DFT results

GW (G0W0 from r2SCAN) predicts that LiSr<sub>2</sub>CoN<sub>2</sub> (P4<sub>2</sub>/mnm) has a computed bandgap of 0.61 eV. r2SCAN+U gives AgCr(SO<sub>4</sub>)<sub>2</sub> (C2/m) a stiffness coefficient c<sub>11</sub> of 104 GPa, a stiffness coefficient c<sub>12</sub> of 48.5 GPa, a stiffness coefficient c<sub>13</sub> of 27.9 GPa, a stiffness coefficient c<sub>22</sub> of 192 GPa, a stiffness coefficient c<sub>23</sub> of 49.9 GPa and a stiffness coefficient c<sub>33</sub> of 71.6 GPa. r2SCAN+rVV10 gives C20H28CuN10O8 (P-1) an energy offset ΔE to the next same-spin valence band of 0.35 eV and a separation of the valence-band edges of the two spin channels of 0.29 eV. r2SCAN gives Ca3Rh4Sn4 (I-43m) a lightness in the CIE L*a*b* color space of 74, an a* coordinate in CIELAB color space of -4, a CIELAB yellow-blue coordinate b* of 1 and a C* value in CIELAB color space of 4. r2SCAN gives Ti<sub>2</sub>Ni<sub>2</sub>CuAl<sub>5</sub> (P4/mbm) an atomic volume of 14.2 Å³/atom. r2SCAN gives Sr<sub>2</sub>Pt<sub>4</sub>Sn<sub>3</sub>Bi (P-4m2) a real permittivity ε′ at 633 nm of -9.0 and an imaginary permittivity ε″ at 633 nm of 14. r2SCAN predicts that LaFeC2 (P41) (remark: metallic, and in good metals electrons carry most of the heat) has a B/G ratio of 1.65, a speed of longitudinal sound waves of 6.16 km s⁻¹, a S-wave velocity V<sub>S</sub> of 3.57 km s⁻¹, a Debye-averaged speed of sound of 3.96 km s⁻¹, a Debye temperature of 490 K and a minimal lattice thermal conductivity (k<sub>min</sub>) of 1.3 W/(m K). r2SCAN gives Cu<sub>2</sub>SnO<sub>3</sub> (Imm2) an average Cu Bader charge of 0.71 e, an average Sn Bader charge of 2.27 e and an average O Bader charge of -1.23 e. r2SCAN predicts that Mg<sub>3</sub>HfNi<sub>8</sub> (R3m) has a real permittivity ε′ at 633 nm of -9.0 and an imaginary permittivity ε″ at 633 nm of 17. r2SCAN+rVV10 predicts that Ag<sub>5</sub>NpBr<sub>12</sub> (P-1) has a net spin moment of 0.00 μ_B/atom. r2SCAN predicts that Sc<sub>2</sub>AgGa<sub>9</sub> (P4/mmm) has an absorption cross section per unit volume of a small sphere in water from 400 to 700 nm of 8.3 μm²/μm³ and an absorption cross section per unit volume of a small sphere in water from 700 to 1350 nm of 2.3 μm²/μm³. r2SCAN predicts that NaClF2 (R-3m) has a V<sub>zz</sub> at the Na nucleus of 1.04 ×10²¹ V/m², an EFG asymmetry parameter η at the Na site of 0.00, an unsigned quadrupole coupling constant (QCC) of Na of 2.63 MHz, a highest-frequency Na NQR line of 1.31 MHz, a V<sub>zz</sub> at the Cl nucleus of 78.1 ×10²¹ V/m² and an EFG asymmetry parameter η at the Cl site of 0.00. r2SCAN predicts that SrCo<sub>4</sub>Si<sub>6</sub> (I-42m) has an absorption cross section per unit volume of a small sphere in water from 400 to 700 nm of 8.3 μm²/μm³ and an absorption cross section per unit volume of a small sphere in water from 700 to 1350 nm of 2.8 μm²/μm³. r2SCAN gives Cs<sub>3</sub>RbRu<sub>2</sub>O<sub>8</sub> (P-3m1) an energy offset ΔE to the next same-spin valence band of 0.00 eV. r2SCAN gives Mg<sub>8</sub>Au<sub>2</sub>Ga<sub>3</sub> (Cmmm) an absorption cross section per unit volume of a small sphere in water from 400 to 700 nm of 16 μm²/μm³ and an absorption cross section per unit volume of a small sphere in water from 700 to 1350 nm of 2.7 μm²/μm³. r2SCAN gives SrLaPdPt (Amm2) a ρλ along the worst axis of 21.1 ×10⁻¹⁶ Ω m².